[r²SCAN+rVV10] CuInP2S6-type monolayer of CuGaP2S6 in its polar form, the polar form is taken with its dipole pointing up, doped by two symmetric gates, carriers at 300 K, atoms held fixed, steps are vacuum above minus below, each extrapolated to the plane midway between the outermost atoms (remark: not checked against measurements): out-of-plane potential step at hole sheet concentration p_s = 10×10¹³ cm⁻² = 533.9 mV, out-of-plane potential step at hole sheet concentration p_s = 3×10¹³ cm⁻² = 508.2 mV, out-of-plane potential step at hole sheet concentration p_s = 1×10¹³ cm⁻² = 489.4 mV, step in electrostatic potential with no mobile charge carriers = 472.3 mV, potential step at an n-type carrier density of 1×10¹³ cm⁻² = 462.7 mV, potential step at an n-type carrier density of 3×10¹³ cm⁻² = 443.9 mV